r2SCAN run on orthorhombic Ca2Au5Ga4 [Fmmm] finished: unscreened free-carrier plasma energy ħω_p = 4.49 eV, lowest principal unscreened plasma frequency = 3.86 eV, lowest plasmon energy = 12.01 eV, plasmonic quality factor −ε_1/ε_2 at 633 nm = 0.93, solar energy absorption of an opaque layer = 31 %, luminous transmittance of a 10 nm thick film = 34 %
r2SCAN run on tetragonal Hf2Pd9In [P4/mmm] finished: unscreened free-carrier plasma energy ħω_p = 3.13 eV, lowest principal unscreened plasma frequency = 2.83 eV, solar energy absorption of an opaque layer = 44 %, luminous transmittance of a 10 nm thick film = 11 %, width of the photon-energy range with hyperbolic dispersion = 0.00 eV, average imaginary part of the interband relative permittivity (800–2500 nm) = 18
r2SCAN run on NiSn [Pbam] finished: unscreened free-carrier plasma energy ħω_p = 4.35 eV, lowest principal unscreened plasma frequency = 2.82 eV, lowest plasmon energy = 15.61 eV, plasmonic quality factor −ε_1/ε_2 at 633 nm = 0.08, solar energy absorption of an opaque layer = 43 %, luminous transmittance of a 10 nm thick film = 30 %
r2SCAN run on tetragonal Sr2Pt7AlP3 [I-4m2] finished: unscreened free-carrier plasma energy ħω_p = 2.41 eV, lowest principal unscreened plasma frequency = 0.77 eV, lowest plasmon energy = 15.72 eV, plasmonic quality factor −ε_1/ε_2 at 633 nm = 0.04, solar energy absorption of an opaque layer = 45 %, luminous transmittance of a 10 nm thick film = 27 %